First-principles data

ωB97M-V/SMD//B3LYP-D4 run on Si-H bond of Si(SiH3)(OH)2-H, a model cluster for silicon, oxidized by aqueous H2O2 in the presence of NH3, stepwise oxidation mechanism, with 3 additional explicit waters, etchant as a preformed complex at 1 M (remark: this method missed its lab check) finished: reactant complex (RC) electronic energy relative to infinitely separated reactants = -44.5 kJ mol⁻¹, electronic energy ΔE of the first TS (formation of the silicon-oxygen bond) with the isolated reactants as zero = -19.2 kJ mol⁻¹, ΔE_elec of the intermediate (adduct) vs. separated reactants = -43.9 kJ mol⁻¹, SCF energy of TS2 relative to the separated reactants, H-O bond making, Si-H and O-O bond rupture with H transfer = 13.9 kJ mol⁻¹, electronic energy of the post-reaction complex with respect to the separated reactants = -504.4 kJ mol⁻¹
ωB97M-V/SMD//B3LYP-D4 run on Al–P bond oxidation in AlCl2(H2O)-PH2 (AlP cluster model) by aqueous H2O2, multistep oxidation in 1 M etchant with 3 extra explicit solvent waters (remark: this method missed its lab check; includes the metal's uptake of water; the metal may hold too few waters) finished: reactant complex (RC) electronic energy relative to infinitely separated reactants = -69.9 kJ mol⁻¹, electronic energy of the first transition state relative to the separated reactants (3 H transfers) = -25.9 kJ/mol, electronic energy of the first intermediate relative to the separated reactants (with the bond whole and no new group other than water on the metal) = -124.8 kJ/mol, electronic energy of the second transition state (formation of the Al–O bond) with respect to the isolated reactants = -92.5 kJ mol⁻¹, Eel(INT2) − Eel(separated reactants) with the bond intact and a new non-H2O ligand on the metal = -110.1 kJ mol⁻¹, E_rel of TS3 (2 H transfers, electronic energy, zero at isolated reactants) = -78.8 kJ mol⁻¹
ωB97M-V/SMD//B3LYP-D4 run on aqueous-phase reaction of HF plus H3PO4 with the low-k SiCOH model cluster Si(CH3)2(OH)–OSiH3 that breaks the Si–O bond, 3 additional explicit water molecules, 1 M preassociated etchant, associative pathway (remark: this method missed its lab check) finished: reactant complex (RC) electronic energy relative to infinitely separated reactants = -45.1 kJ mol⁻¹, electronic energy of the first transition state (Si–F bond formation with 2 hydrogen transfers) with respect to the isolated reactants = 14.3 kJ mol⁻¹, ΔE_elec of the intermediate (adduct) vs. separated reactants = -21.3 kJ mol⁻¹, relative electronic energy of TS2 (Si–O scission with 2 H transfers, separated reactants = 0) = 4.3 kJ mol⁻¹, electronic energy of the post-reaction complex with respect to the separated reactants = -55.7 kJ mol⁻¹
ωB97M-V/SMD//B3LYP-D4 run on Si-O bond breaking by HF(aq) in SiGe modeled as a Si(GeH3)3-OH cluster, 3 additional explicit water molecules, 1 M etchant, associative mechanism (remark: this method missed its lab check) finished: reactant complex (RC) electronic energy relative to infinitely separated reactants = -34.9 kJ mol⁻¹, electronic energy of the first transition state (Si–F bond formation with 2 hydrogen transfers) with respect to the isolated reactants = 1.5 kJ mol⁻¹, ΔE_elec of the intermediate (adduct) vs. separated reactants = -4.5 kJ mol⁻¹, relative electronic energy of TS2 (Si–O scission with 2 H transfers, separated reactants = 0) = 5.6 kJ mol⁻¹, electronic energy of the post-reaction complex with respect to the separated reactants = -50.3 kJ mol⁻¹
ωB97M-V/SMD//B3LYP-D4 run on reaction of H3O⁺(aq) with the SiO2 model cluster Si(OH)3-OSi(OH)3 that hydrolyzes the Si–O bond, 6 additional explicit water molecules, 1 M etchant, associative mechanism (remark: this method missed its lab check; probably too high, as the hydronium must stay beside the bond) finished: reactant complex (RC) electronic energy relative to infinitely separated reactants = -68.9 kJ mol⁻¹, electronic energy ΔE of the first TS (formation of the silicon-oxygen bond) with the isolated reactants as zero = -23.4 kJ mol⁻¹, ΔE_elec of the intermediate (adduct) vs. separated reactants = -33.6 kJ mol⁻¹, relative electronic energy of TS2 (Si–O scission with 2 H transfers, separated reactants = 0) = 9.7 kJ mol⁻¹, electronic energy of the post-reaction complex with respect to the separated reactants = -49.4 kJ mol⁻¹
ωB97M-V/SMD//B3LYP-D4 run on Si–Ge bond oxidation by aqueous H2O2/HF in the SiH3-GeH3 cluster model of SiGe, stepwise oxidation mechanism, with 3 additional explicit waters, etchant as a preformed complex at 1 M (remark: this method missed its lab check) finished: reactant complex (RC) electronic energy relative to infinitely separated reactants = -14.8 kJ mol⁻¹, electronic energy of the first transition state (Si–O bond formation with 4 hydrogen transfers) with respect to the isolated reactants = 68.0 kJ mol⁻¹, ΔE_elec of the intermediate (adduct) vs. separated reactants = 64.5 kJ mol⁻¹, electronic energy of the second transition state relative to the separated reactants (Ge-O forms, Si-Ge breaks, O-O breaks and 2 H transfers) = 86.8 kJ/mol, electronic energy of the post-reaction complex with respect to the separated reactants = -459.3 kJ mol⁻¹
ωB97M-V/SMD//B3LYP-D4 run on reaction of HF and H3O⁺ with GeH(OH)2-GeH3 in water breaking the Ge-Ge bond (cluster model of Ge), 3 additional explicit water molecules, 1 M preassociated etchant, associative pathway (remark: this method missed its lab check) finished: reactant complex (RC) electronic energy relative to infinitely separated reactants = -57.0 kJ mol⁻¹, electronic energy of the first transition state (Ge–F bond formation with 2 hydrogen transfers) with respect to the isolated reactants = 1.1 kJ mol⁻¹, Eel(INT1, adduct) − Eel(separated reactants) = 1.1 kJ mol⁻¹, electronic energy at the second saddle point (breaking Ge···Ge bond) with the separated reactants taken as zero = 87.6 kJ mol⁻¹, electronic energy change from the isolated reactants to the second intermediate (bond cleaved, center bearing a new group) = 78.1 kJ mol⁻¹, E_rel of TS3 (2 H transfers, electronic energy, zero at isolated reactants) = 93.1 kJ mol⁻¹
ωB97M-V/SMD//B3LYP-D4 run on Zn-S bond breaking by HBr(aq) in ZnS modeled as a Zn(OH)(H2O)2-SH cluster, 3 extra explicit H2O, [preassociated etchant] = 1 M, direct route, no adduct (remark: this method missed its lab check; includes the metal's uptake of water; the metal may hold too few waters) finished: reactant complex (RC) electronic energy relative to infinitely separated reactants = -132.0 kJ mol⁻¹, electronic energy of the transition state relative to the separated reactants (Zn-Br forms and Zn-S breaks) = -84.3 kJ/mol, electronic energy of the post-reaction complex with respect to the separated reactants = -88.4 kJ mol⁻¹
ωB97M-V/SMD//B3LYP-D4 run on aqueous cleavage of the Si-Si bond of SiH(OSiH3)2-SiH3 (a cluster model of silicon's native oxide) by OH⁻ with N(CH3)4⁺, 3 additional explicit water molecules, 1 M preassociated etchant, associative pathway (remark: this method missed its lab check) finished: reactant complex (RC) electronic energy relative to infinitely separated reactants = -38.7 kJ mol⁻¹, electronic energy ΔE of transition state 1 (hydrogen transfer and Si–O bond formation) referenced to the free reactants = -37.0 kJ mol⁻¹, Eel(INT1, adduct) − Eel(separated reactants) = -88.4 kJ mol⁻¹, electronic energy at the second saddle point (breaking Si···Si bond) with the separated reactants taken as zero = -75.4 kJ mol⁻¹, electronic energy change from the isolated reactants to the second intermediate (bond cleaved, center bearing a new group) = -96.9 kJ mol⁻¹, electronic energy of the hydrogen-transfer transition state (TS3) referenced to the infinitely separated reactants = -84.2 kJ mol⁻¹
ωB97M-V/SMD//B3LYP-D4 run on Hf–O bond cleavage in Hf(OH)F2-OHf(OH)3 (a cluster model of HfO2) by HF together with H3O⁺ in aqueous solution, 3 more waters included explicitly, 1 mol dm⁻³ etchant with its components already associated, metal first takes up the new ligand (remark: this method missed its lab check; includes the metal's uptake of water; the metal may hold too few waters; forms with a further bridge, which can be much lower, were left out) finished: reactant complex (RC) electronic energy relative to infinitely separated reactants = -251.7 kJ mol⁻¹, ΔEel(INT1, bond intact, new non-aqua ligand on the metal) vs. separated reactants = -288.8 kJ mol⁻¹, electronic energy of TS2 (2 H transfers) relative to the separated reactants = -237.1 kJ mol⁻¹, Eel(INT2) − Eel(separated reactants) with the bond intact and a new non-H2O ligand on the metal = -294.0 kJ mol⁻¹, ΔEel of the Hf–O bond-breaking transition state TS3 vs. separated reactants = -236.2 kJ mol⁻¹, electronic energy of the post-reaction complex with respect to the separated reactants = -265.3 kJ mol⁻¹
ωB97M-V/SMD//B3LYP-D4 run on aqueous cleavage of the Si-N bond of SiCl(OH)2-NHSiH3 (a cluster model of nitride with leftover Cl) by H2F3⁻, 3 additional explicit water molecules, 1 M etchant, associative mechanism (remark: this method missed its lab check) finished: reactant complex (RC) electronic energy relative to infinitely separated reactants = -58.9 kJ mol⁻¹, electronic energy ΔE of transition state 1 (hydrogen transfer and Si–F bond formation) referenced to the free reactants = -36.6 kJ mol⁻¹, Eel(INT1, adduct) − Eel(separated reactants) = -81.4 kJ mol⁻¹, electronic energy change from the isolated reactants to transition state 2 (hydrogen transfer) = -63.3 kJ mol⁻¹, ΔEel(separated reactants → adduct IM2) = -97.7 kJ mol⁻¹, ΔEel of the Si–N bond-breaking transition state TS3 vs. separated reactants = -79.2 kJ mol⁻¹
ωB97M-V/SMD//B3LYP-D4 run on F⁻-induced rupture of the Si–Si bond in the model silicon cluster Si(SiH3)2F-SiH3 in water with NH4⁺ present, 3 additional explicit water molecules, 1 M preassociated etchant, associative pathway (remark: this method missed its lab check) finished: reactant complex (RC) electronic energy relative to infinitely separated reactants = -59.4 kJ mol⁻¹, electronic energy ΔE of the first TS (formation of the silicon-fluorine bond) with the isolated reactants as zero = -17.4 kJ mol⁻¹, Eel(INT1, adduct) − Eel(separated reactants) = -58.4 kJ mol⁻¹, electronic energy change from the isolated reactants to the second intermediate (bond cleaved, center bearing a new group) = 6.8 kJ mol⁻¹, electronic energy of the third transition state relative to the separated reactants, Si-O forms and H transfer = 29.6 kJ mol⁻¹, electronic energy of the post-reaction complex with respect to the separated reactants = -145.5 kJ mol⁻¹
ωB97M-V/SMD//B3LYP-D4 run on aqueous Si-Ge scission with OH⁻ as the etching species (Si(OH)3-Ge(SiH3)3 cluster for SiGe), 3 additional explicit water molecules, 1 M etchant, associative mechanism (remark: this method missed its lab check) finished: reactant complex (RC) electronic energy relative to infinitely separated reactants = -102.8 kJ mol⁻¹, electronic energy ΔE of transition state 1 (hydrogen transfer and Si–O bond formation) referenced to the free reactants = -44.8 kJ mol⁻¹, Eel(INT1, adduct) − Eel(separated reactants) = -94.5 kJ mol⁻¹, electronic energy of TS2 (Si-Ge bond cleavage) relative to the separated reactants = -93.9 kJ mol⁻¹, electronic energy change from the isolated reactants to the second intermediate (bond cleaved, center bearing a new group) = -153.2 kJ mol⁻¹, electronic energy of the hydrogen-transfer transition state (TS3) referenced to the infinitely separated reactants = -99.6 kJ mol⁻¹
ωB97M-V/SMD//B3LYP-D4 run on aqueous-phase oxidation of SiH(SiH3)2-SiH3 (a model cluster for silicon) by HO2⁻ at the Si-Si bond, no extra waters treated explicitly, 1 molar etchant, oxidation in multiple steps (remark: this method missed its lab check; with so few waters the separated reactants lie too high, so the etchant seems too reactive) finished: reactant complex (RC) electronic energy relative to infinitely separated reactants = -11.2 kJ mol⁻¹, ΔE_elec of the intermediate (adduct) vs. separated reactants = -49.5 kJ mol⁻¹, electronic energy of the second transition state relative to the separated reactants (Si-O forms, Si-Si breaks and O-O breaks) = -19.0 kJ/mol, electronic energy of the post-reaction complex with respect to the separated reactants = -543.0 kJ mol⁻¹
ωB97M-V/SMD//B3LYP-D4 run on breaking of the Si-Si bond by HF in aqueous solution (SiGe modeled as the cluster Si(OH)3-Si(SiH3)2GeH3), 3 additional explicit water molecules, 1 M etchant, associative mechanism (remark: this method missed its lab check) finished: reactant complex (RC) electronic energy relative to infinitely separated reactants = -42.9 kJ mol⁻¹, electronic energy ΔE of the first TS (formation of the silicon-fluorine bond) with the isolated reactants as zero = -15.2 kJ mol⁻¹, Eel(INT1, adduct) − Eel(separated reactants) = -33.9 kJ mol⁻¹, electronic energy at the second saddle point (breaking Si···Si bond) with the separated reactants taken as zero = -13.7 kJ mol⁻¹, electronic energy change from the isolated reactants to the second intermediate (bond cleaved, center bearing a new group) = -32.3 kJ mol⁻¹, electronic energy of the hydrogen-transfer transition state (TS3) referenced to the infinitely separated reactants = -24.5 kJ mol⁻¹
ωB97M-V/SMD//B3LYP-D4 run on water-induced splitting of the Si–N linkage of Si(NH2)3-NH2 (a molecular model of silicon nitride) in aqueous media, neat H₂O, associative path, 2 added explicit H₂O (remark: this method missed its lab check) finished: reactant complex (RC) electronic energy relative to infinitely separated reactants = -42.2 kJ mol⁻¹, electronic energy ΔE of the first TS (formation of the silicon-oxygen bond) with the isolated reactants as zero = 25.4 kJ mol⁻¹, ΔE_elec of the intermediate (adduct) vs. separated reactants = -69.9 kJ mol⁻¹, electronic energy of TS2 (Si-N bond cleavage) relative to the separated reactants = -58.3 kJ mol⁻¹, electronic energy of the post-reaction complex with respect to the separated reactants = -109.7 kJ mol⁻¹